Calculated properties

- CsGdZnTe3 in Cmcm, point defect P_Te (4-fold site), 1 in every 18 substituted: DFT-HSE06 computed widest gap near the Fermi level 1.551 eV, net spin moment of the cell 41 μB, largest spin moment on one atom 6.878 μB; vs expt.: undoped CsGdZnTe3 (orthorhombic, Cmcm): band gap = 2.12 eV (approximate)
- Au2BrI in Cmme, Co substituting for Au (6-fold site), 1 in 16: HSE06+D3(BJ) computed widest gap near the Fermi level 2.049 eV, computed gap between filled and empty levels 2.049 eV, net spin moment of the cell 2 μB, largest spin moment on one atom 1.997 μB